Computed values

Formula & Symmetry & Theory & Result \\
\hline
AuGeTe & Pmn21 & r2SCAN+rVV10 & Te 5s orbital occupancy per atom 1.9; EF-referenced center of mass of the occupied Te 5s partial DOS -11.44 eV; Te 5p orbital occupancy per atom 4.2; EF-referenced center of mass of the occupied Te 5p partial DOS -3.02 eV \\
Na2RhO3 & C2/m, monoclinic & DFT-r2SCAN & g(EF) 0.14 per eV per atom \\